r²SCAN+rVV10 gives the reaction Si-CH3 + HBr → Si-Br + CH4 of one molecule with one Si-CH3 bond in porous methylated silica glass (SiCOH) containing two CH3 groups per three Si (modeled by Si27C18O45H54) (single representative site, Si-C length 1.84 Å, attacked Si coordination 3 O + 1 C, leaving C coordination 3 H + 1 Si, angles at C of 110, 111 and 112 deg to the bond, intact molecule beside it) (remark: the glass is a bond-switching model) a Bader charge of the attacked Si of 3.16 e, a Bader charge of the leaving C of -0.77 e, a Bader charge of the molecule's Br of -0.24 e and a Bader charge of the transferred H of 0.22 e. r²SCAN+rVV10 gives the reaction Si-C + CH3OH → Si-OCH3 + H-C of one molecule with one Si-C bond in amorphous SiOCN with 11 at.% H (Si40O40N18C10H14 model) (at one 1.86 Å bond picked as typical, with the attacked Si bonded to 2 O, 1 N and 1 C, and the leaving C to 2 H and 2 Si at angles of 109°, 110° and 112° to the bond, before the molecule comes) (remark: the glass is a bond-switching model) a Bader charge of the attacked Si of 3.12 e and a Bader charge of the leaving C of -1.48 e. r²SCAN+rVV10 predicts that the reaction Si-C + HBr → Si-Br + H-C of one molecule with one Si-C bond in hydrogen-free silicon oxycarbide glass with 9 atomic percent carbon (simulated as Si42C10O64) (at one 1.97 Å bond picked for a low product, with the attacked Si bonded to 3 O and 1 C, and the leaving C to 4 Si at angles of 100°, 110° and 111° to the bond, in the product) (remark: the glass is a bond-switching model) has a Bader charge of the attacked Si of 3.14 e, a Bader charge of the leaving C of -2.17 e, a Bader charge of the molecule's Br of -0.69 e and a Bader charge of the transferred H of 0.08 e. r²SCAN+rVV10 gives the reaction Si-O + NH3 → Si-NH2 + H-O of one molecule with one Si-O bond in low-density non-crystalline SiO2 (transition state for attack on a representative 1.61 Å Si–O bond, attacked Si coordinated by 4 O, leaving O by 2 Si at 146° to that bond) (remark: the glass is a bond-switching model) a Bader charge of the attacked Si of 3.23 e, a Bader charge of the leaving O of -1.53 e, a Bader charge of the molecule's N of -1.53 e and a Bader charge of the transferred H of 0.66 e. r²SCAN+rVV10 gives the reaction Si-O + HBr → Si-Br + H-O of one molecule with one Si-O bond in amorphous SiOₓ with x = 1.75 (modelled as Si40O70) (at one 1.63 Å bond picked for a low transition state, with the attacked Si bonded to 3 O and 1 Si, and the leaving O to 2 Si at an angle of 129° to the bond, before the molecule comes) (remark: the glass is a bond-switching model) a Bader charge of the attacked Si of 2.47 e and a Bader charge of the leaving O of -1.62 e. r²SCAN+rVV10 predicts that the reaction Si-O + H2 → Si-H + H-O of one molecule with one Si-O bond in Al2SiO5 (amorphous) (product state of a bond of 1.62 Å taken as typical, attacked Si having 5 O neighbours, leaving O having 1 Si and 2 Al neighbours at 93° and 132° from the bond) (remark: a learned potential made the glass; other bonds change too; the attacked bond doesn't fully break) has a Bader charge of the attacked Si of 3.20 e, a Bader charge of the leaving O of -1.52 e, a Bader charge of the molecule's attacking H of -0.76 e and a Bader charge of the transferred H of 0.65 e. r²SCAN+rVV10 predicts that the reaction Si-O + H2 → Si-H + H-O of one molecule with one Si-O bond in ZrSiO4 (amorphous) (at the barrier top, for a typical 1.65 Å bond whose attacked Si has 4 O neighbours and whose leaving O has 1 Si and 2 Zr neighbours at 98° and 139° to the bond) (remark: a learned potential made the glass; the attacked bond doesn't fully break) has a Bader charge of the attacked Si of 3.18 e, a Bader charge of the leaving O of -1.38 e, a Bader charge of the molecule's attacking H of -0.53 e and a Bader charge of the transferred H of 0.44 e. r²SCAN+rVV10 predicts that the reaction Si-CH3 + HBr → Si-Br + CH4 of one molecule with one Si-CH3 bond in hydrogenated amorphous silicon carbide (SiC:H) with 42% H (modelled as Si40C44H60) (at one 1.89 Å bond picked as typical, with the attacked Si bonded to 4 C, and the leaving C to 3 H and 1 Si at angles of 111°, 111° and 112° to the bond, before the molecule comes) (remark: the glass is a bond-switching model) has a Bader charge of the attacked Si of 2.72 e and a Bader charge of the leaving C of -0.70 e. r²SCAN+rVV10 gives the reaction Si-N + CH3OH → Si-OCH3 + H-N of one molecule with one Si-N bond in amorphous SiBCN with 8% H (modelled as Si28B24N54C8H10) (at one 1.75 Å bond picked as typical, with the attacked Si bonded to 4 N, and the leaving N to 3 Si at angles of 99° and 125° to the bond, before the molecule comes) (remark: the glass is a bond-switching model) a Bader charge of the attacked Si of 3.11 e and a Bader charge of the leaving N of -2.32 e. r²SCAN+rVV10 predicts that the reaction Si-O + H2 → Si-H + H-O of one molecule with one Si-O bond in amorphous Si4O5N2 (at one 1.62 Å bond picked as typical, with the attacked Si bonded to 3 O and 1 N, and the leaving O to 2 Si at an angle of 124° to the bond, in the product) (remark: a learned potential made the glass; the attacked bond doesn't fully break) has a Bader charge of the attacked Si of 3.12 e, a Bader charge of the leaving O of -1.48 e, a Bader charge of the molecule's attacking H of -0.67 e and a Bader charge of the transferred H of 0.66 e. r²SCAN+rVV10 gives the reaction Si-O + HCl → Si-Cl + H-O of one molecule with one Si-O bond in Hf2Si2O5N2 (amorphous) (at one 1.6 Å bond picked for a low transition state and for a low product, with the attacked Si bonded to 3 O and 1 N, and the leaving O to 1 Si and 1 Hf at an angle of 137° to the bond, at the transition state) (remark: a learned potential made the glass; the attacked bond doesn't fully break; a higher saddle may lie on the way) a Bader charge of the attacked Si of 3.18 e, a Bader charge of the leaving O of -1.47 e, a Bader charge of the molecule's Cl of -0.64 e and a Bader charge of the transferred H of 0.55 e. r²SCAN+rVV10 predicts that the reaction Si-O + H2S → Si-SH + H-O of one molecule with one Si-O bond in amorphous La2Si2O7 (at one 1.66 Å bond picked as typical, with the attacked Si bonded to 4 O, and the leaving O to 2 Si at an angle of 118° to the bond, before the molecule comes) (remark: a learned potential made the glass) has a Bader charge of the attacked Si of 3.21 e and a Bader charge of the leaving O of -1.65 e. r²SCAN+rVV10 predicts that the reaction Si-H + HCl → Si-Cl + H2 of one molecule with one Si-H bond in hydrogenated amorphous silicon, with 10% H (modelled as H12Si108) (at one 1.5 Å bond picked as typical, with the attacked Si bonded to H at 1.50, Si at 2.38, Si at 2.39 and Si at 2.41 Å, and the leaving H to 1 Si, at the transition state) (remark: a learned potential made the glass) has a Bader charge of the attacked Si of 0.20 e, a Bader charge of the leaving H of -0.12 e, a Bader charge of the molecule's Cl of -0.67 e and a Bader charge of the transferred H of 0.01 e. r²SCAN+rVV10 predicts that the reaction Si-F + H2S → Si-SH + HF of one molecule with one Si-F bond in FSG (SiOF) with 7 at.% F (modeled as Si36F8O68) (at one 1.58 Å bond picked for a low transition state and for a low product, with the attacked Si bonded to 1 F and 3 O, and the leaving F to 1 Si, with the molecule beside it, before it reacts) (remark: the glass is a bond-switching model) has a Bader charge of the attacked Si of 3.28 e, a Bader charge of the leaving F of -0.84 e, a Bader charge of the molecule's S of 0.12 e and a Bader charge of the transferred H of -0.04 e. r²SCAN+rVV10 gives the reaction Si-O + HBr → Si-Br + H-O of one molecule with one Si-O bond in HfSiO4 (amorphous) (at a single typical bond 1.62 Å long, where the attacked silicon has 4 Si–O bonds and the leaving oxygen has 2 O–Si bonds 138° apart, ahead of the molecule's arrival) (remark: a learned potential made the glass) a Bader charge of the attacked Si of 3.26 e and a Bader charge of the leaving O of -1.63 e. r²SCAN+rVV10 gives the reaction Si-O + CH3OH → Si-OCH3 + H-O of one molecule with one Si-O bond in a-SiO2 with OH:Si = 1:6 (Si36O75H6 cell) (before the molecule approaches to attack Si with 4 O neighbours, at one 1.63 Å bond chosen for a low-lying transition state, the departing O joined to 2 Si at 138° to the bond) (remark: the glass is a bond-switching model) a Bader charge of the attacked Si of 3.26 e and a Bader charge of the leaving O of -1.63 e. r²SCAN+rVV10 predicts that the reaction Si-O + H2 → Si-H + H-O of one molecule with one Si-O bond in BSG (Si30B8O72, B:Si = 4:15) (transition state for attack on a representative 1.63 Å Si–O bond, attacked Si coordinated by 4 O, leaving O by 2 Si at 126° to that bond) (remark: the glass is a bond-switching model) has a Bader charge of the attacked Si of 3.20 e, a Bader charge of the leaving O of -1.54 e, a Bader charge of the molecule's attacking H of -0.60 e and a Bader charge of the transferred H of 0.57 e. r²SCAN+rVV10 predicts that the reaction Si-C + H2 → Si-H + H-C of one molecule with one Si-C bond in hydrogenated amorphous silicon carbonitride (SiCN:H) with 21% H (modelled as Si46N32C26H28) (at one 1.96 Å bond picked as typical, with the attacked Si bonded to 3 N and 1 C, and the leaving C to 4 Si at angles of 111°, 122° and 127° to the bond, at the transition state) (remark: the glass is a bond-switching model; other bonds change too) has a Bader charge of the attacked Si of 2.94 e, a Bader charge of the leaving C of -2.37 e, a Bader charge of the molecule's attacking H of -0.51 e and a Bader charge of the transferred H of 0.13 e.